DFT results

formula; symmetry; case; observed; theory; remark; net spin moment [μB per atom]
CsCl-type VFe; -; (001) in-plane biaxial strain of -3%; unstrained VFe (CuZn type, Pm-3m): saturation moment per atom 0.49 μB (0 K, ordered state); rSCAN; doubtful; 0.41
rhombohedral RhMgF6; R-3; -; -; HSE; -; 0.12
MnPtCu2; I4/mmm; +3% uniaxial strain along [110]; -; GGA-PBEsol; -; 1.02
cubic IrMnTe; F-43m; -; -; TM; -; 1.33
rhombohedral CrYF6; R-3; (0001) in-plane biaxial strain of -4.5%; -; HLE17; -; 0.38
trigonal AgCo2Ru; P3m1; pressure: 3 GPa; -; DFT-LDA; -; 0.70
tetragonal PdAu2Cr; P4/mmm; -; -; HSE; -; 1.10
Fe6Pt4NiPd; I4/mmm; -; -; r²SCAN; -; 1.77